BaSrZrSnO6 (F-43m), -1.2% biaxial strain parallel to (001)
functional: GGA-PBEsol
calculated smallest direct gap: 4.450 eV